Compound; System; Method; Remark; Result
gaseous HfCp2; name: bis(cyclopentadienyl)hafnium; PBE0-D3(BJ)//ωB97X-D3(BJ); "not checked against measurements; a ground state's spin is unsure; more diffuse functions might bind the anion more"; adiabatic electron affinity 0.30 eV
gaseous GaCl(NH3); name: amminechlorogallium; PBE0-D3(BJ)//ωB97X-D3(BJ); "not checked against measurements; the ion is at best metastable; a dipole-bound anion wouldn't show in this basis"; AEA to a weakly bound anionic complex of fragments 0.08 eV
gaseous C6H9 (SMILES [CH]1C=CCCC1); -; ωB97M-V//ωB97X-D3(BJ); not checked against measurements; adiabatic electron affinity 0.20 eV
gaseous (CH3)2NCHCH2N(CH3)2; -; ωB97M-V//ωB97X-D3(BJ); "not checked against measurements; the ion is at best metastable"; adiabatic electron affinity -0.06 eV
gaseous ZnMe(CH2Ph); name: (benzyl)(methyl)zinc; r²SCAN-D4//ωB97X-D3(BJ); "not checked against measurements; the ion is at best metastable"; "adiabatic electron affinity -0.02 eV; vertical detachment energy (VDE) of the anion 0.66 eV"
gaseous AcOMe; name: methyl acetate; PBE0-D3(BJ)//ωB97X-D3(BJ); "not checked against measurements; the ion is at best metastable"; "AEA to a weakly bound anionic complex of fragments -0.33 eV; anion VDE (anion is a weakly bound complex of fragments) 3.67 eV"
gaseous FeOF2; name: difluorooxoiron; PBE0-D3(BJ)//ωB97X-D3(BJ); "not checked against measurements; the double hybrid and the other functionals disagree"; adiabatic electron affinity 3.61 eV
gaseous AlMe2(OMe); name: methoxodimethylaluminium; r²SCAN-D4//ωB97X-D3(BJ); "not checked against measurements; the ion is at best metastable"; "adiabatic electron affinity 0.06 eV; vertical detachment energy (VDE) of the anion 0.81 eV"
gaseous AlHFCl; name: chlorofluorohydridoaluminium; B2GP-PLYP-D3(BJ)//ωB97X-D3(BJ); not checked against measurements; "adiabatic electron affinity 0.69 eV; vertical detachment energy (VDE) of the anion 1.78 eV"
gaseous CH2ClI; name: chloroiodomethane; r²SCAN-D4//ωB97X-D3(BJ); not checked against measurements; "AEA to a weakly bound anionic complex of fragments 1.35 eV; anion VDE (anion is a weakly bound complex of fragments) 3.13 eV"
gaseous SeOBr; name: bromooxoselenium; ωB97M-V//ωB97X-D3(BJ); "not checked against measurements; a ground state's spin is unsure"; adiabatic electron affinity 2.26 eV
gaseous GaH3(PMe3); name: trihydrido(trimethylphosphine)gallium; B2GP-PLYP-D3(BJ)//ωB97X-D3(BJ); "not checked against measurements; the ion is at best metastable; a dipole-bound anion wouldn't show in this basis"; AEA to a weakly bound anionic complex of fragments -0.57 eV